| formula | case | method | remark | initial-state contribution to the In 1s binding energy shift from the average over In atoms in the defect-free film [eV] | initial-state contribution to the In 1s binding energy shift, referenced to the same atom with no defect present [eV] |
|---|---|---|---|---|---|
| amorphous InGaZnO4 | In atom (bonded to 5 O; 3.18 Å from the defect) at an O vacancy holding one H (charge -1; as H on metal; the missing O was bonded to 1 In, 1 Ga and 1 Zn; nearest metals In at 1.8 Å, Zn at 1.9 Å, Ga at 2.1 Å, In at 2.7 Å and In at 3.5 Å) | DFT-r2SCAN | not checked against measurements; a learned potential made the glass; it may ionize in a larger cell; metals trap two of the electrons, and in HSE06 such forms are almost never as stable as charge +1; without the cell's charged background, about 0.2 eV higher per unit of positive charge; with the core hole its sign may differ | 0.14 | -0.02 |